Calculated properties

Mo((CH3)3CNH)(NH2)(ad) → Mo(NH2)(ad) + (CH3)3CNH(ad) (β-Mo2N(001) slab, Mo/N termination) | optB88-vdW//rev-vdW-DF2 (remark: the same calculation in rev-vdW-DF2 missed its lab check; the program warned about an electronic state) | barrier height from the adsorbed reactant to the transition state 1.08 eV
elementary step CH2C(O)CCHCHC* + * → CHC(O)CCHCHC* + H* on Rh(211) | RPBE//rev-vdW-DF2 | barrier height from the adsorbed reactant to the transition state 0.95 eV
dissociation of adsorbed N2H4 into adsorbed NH2NH and H on Ru(0001) at an EtCp precoverage of 1.9 nm⁻², slab cell with a surface area of 1.59 nm² | r2SCAN+rVV10//rev-vdW-DF2 (remark: the same calculation in rev-vdW-DF2 missed its lab check on clean surfaces' barriers) | barrier height from the adsorbed reactant to the transition state 0.84 eV | reverse barrier referenced to the products adsorbed separately 1.85 eV
the reaction SiCl3CH3* → SiCl2CH3* + Cl* on Si-terminated tetragonal WSi2(112) | optB88-vdW//rev-vdW-DF2 (remark: the same calculation in rev-vdW-DF2 missed its lab check) | barrier height from the adsorbed reactant to the transition state 0.66 eV | ETS − E(gas-phase reactant) 0.11 eV